First-principles data

Calculations on Li$_2$VPO$_4$F$_2$ in Pnma with HSE yield a volume of 10.5 Å³ per atom.
With r²SCAN+U, we obtain for MoGaO$_4$ in P2$_1$/c a volume of 10.6 Å³ per atom.
With r²SCAN+rVV10, we obtain for NiBi$_2$S$_5$ in P2/m a volume of 22.2 Å³ per atom.
With r²SCAN+rVV10, we obtain for SnAl$_2$ZnO$_5$ in I4mm a volume of 13.0 Å³ per atom.